First-principles data

When a neutral Pd vacancy (site 3 of 3) in Fe4PtPd3 in Pmma (32-atom cell) is calculated with GGA-PBEsol, the avg. 1NN radial relaxation around the defect (+ outward, − inward) is -0.038 Å and the maximum change in position of a host atom is 0.063 Å.

When BaPbI in R-3m is calculated with SevenNet-l3i5+D3(BJ) (machine-learned potential), the elastic stiffness constant C44 is 4.05 GPa and the polycrystalline Poisson's ratio ν (Hill average) is 0.385.

When a neutral Mn-on-Ru antisite (next to 12 Mn, 1 Nb and 3 Ru) in NbMn8Ru3 in P3m1 (36-atom cell) is calculated with GGA-PBEsol, the electronic DOS in a window of about ±0.4 eV centered on the Fermi energy is 1.119 states/eV per atom, the spin polarization P close to the Fermi level is 1.17 %, the net spin magnetisation per cell is 0.741 μB and the maximum local spin moment is 2.191 μB.

When Bi substituting for Te (next to 4 Hg) in MgCd2Hg2Te5 in F222 (1 in 15) is calculated with HSE06 hybrid DFT, the energy of substitution is 1.68 eV.

When a neutral vacancy on the calcium sublattice (10-fold site) in Ca5Ag in C2/m (36-atom host supercell, Ag-rich regime) is calculated with PET-OMat-S (machine-learned potential), the formation energy is 0.81 eV.

When SrLaSi4 in I-4m2 is calculated with MACE-MPA-0 (machine-learned potential), the elastic stiffness constant C44 is 38.98 GPa, the polycrystalline Poisson's ratio ν (Hill average) is 0.283, the longitudinal sound speed in the polycrystalline material is 5.144 km/s, the transverse acoustic velocity vT in polycrystalline form is 2.829 km/s and the Debye temperature from elastic constants is 334.9 K.

We ran r²SCAN+D3(BJ)-ATM on a (010) slab of In5AsSb4 in Cm (4.6 Å thick film) and found that its EA is 3.68 eV.

We ran r2SCAN meta-GGA on a substitutional gallium impurity at the indium site in Sr2Cu3InGe4 in P-4m2 (1 out of 4) and found that its electronic DOS in a window of about ±0.4 eV centered on the Fermi energy is 0.308 states/eV per atom.

We ran DFT-LDA on a neutral O interstitial in CdZnS2 in Pmm2 (24-atom cell, from the pure elements) (remark: doubtful: it includes the strain energy of another functional's geometry) and found that its formation energy is -0.42 eV.

When a (010) film of Sc7Rh2Se2 (about 14 Å thick (on the ordered crystal's own axes), with Co for the outermost Rh) is calculated with HSE06 hybrid DFT, the maximum local spin moment is 1.275 μB.

When a neutral silver antisite on the copper site in AgCuAsO4 in I-4 (28-atom supercell) is calculated with HSE06 hybrid DFT, the maximum local spin moment is 0.769 μB.

We ran GGA-PBEsol on Sc3S2 in R-3c and found that its elastic stiffness constant C33 is 149.3 GPa, its elastic stiffness constant C44 is 38.13 GPa, its polycrystalline Poisson's ratio ν (Hill average) is 0.330, its longitudinal sound speed in the polycrystalline material is 6.436 km/s, its transverse acoustic velocity vT in polycrystalline form is 3.239 km/s and its Debye temperature from elastic constants is 403.4 K.

When W6PdIr in Pm-3 is calculated with OFR2, the volume is 15.4 Å^3/atom.

When HfVAu4 in P4/mmm is calculated with PET-OMat-S (machine-learned potential), the compression modulus is 138 GPa.

We ran GGA-PBEsol on a substitutional indium impurity at the silver site in AgCuSn in F-43m (1 out of 8) and found that its electronic DOS in a window of about ±0.4 eV centered on the Fermi energy is 0.362 states/eV per atom.

When Co4Pt5Ni4 in I4/m is calculated with GGA-PBEsol, the E_f is -0.04 eV per atom.